Calculated properties

- reduced-density amorphous InGaZnO4 (ρ = 5.24 g cm⁻³), O atom (bonded to 2 Ga; 2.86 Å from the defect) at an O vacancy holding one H (charge +1; as H on metal; the missing O was bonded to 1 In, 1 Ga and 1 Zn; nearest metals Zn at 1.8 Å, In at 2.0 Å, Ga at 2.8 Å, Zn at 3.0 Å and Zn at 3.3 Å): DFT-r2SCAN (remark: not checked against measurements; a learned potential made the glass; the structure isn't a minimum in HSE06; without the cell's charged background, about 0.2 eV higher per unit of positive charge; with the core hole its sign may differ) initial-state O 1s core-level shift (CLS) from the mean O binding energy in the defect-free film -0.63 eV, O 1s binding energy shift in the initial-state approximation, relative to the same atom without the defect 0.10 eV